| crystal | system | method | remark | forward activation barrier from the adsorbed reactant [eV] |
|---|---|---|---|---|
| the reaction CH2CHC(O)CHCCC* → CH2CC(O)CHCCC* + H* on Ir(211) | - | r2SCAN+rVV10//rev-vdW-DF2 | the same calculation in rev-vdW-DF2 missed its lab check; the barrier may be far too high, as the path may not begin at the reactant's lowest pose | 0.87 |
| NH* dissociation to H* and N* on the Ru(10-15) surface | - | rev-vdW-DF2 | this method missed its lab check | 1.06 |
| reaction MoO(acac)2(OH)* → MoO(acac)2* + OH* on Mo(110) | acac: acetylacetonate | rev-vdW-DF2 | this method missed its lab check | 0.72 |
| the reaction CHCHC* → CCHC* + H* on Rh(211) | - | optB88-vdW//rev-vdW-DF2 | the same calculation in rev-vdW-DF2 missed its lab check | 1.09 |
| the reaction SiF4* → SiF3* + F* on Si-terminated tetragonal MoSi2(112) precovered with 14.5 F per nm² | 1.24 nm² cell | RPBE//rev-vdW-DF2 | the surface itself rearranges; the layer rearranges into a lower form than its reference; the layer has a lower arrangement that the search missed; counts from the reactant's rearranged layer; the top may be too high, as its layer is in a higher form than the reactant's; may include a further rebuilding of the surface; only an estimate, as no saddle converged | 4.21 |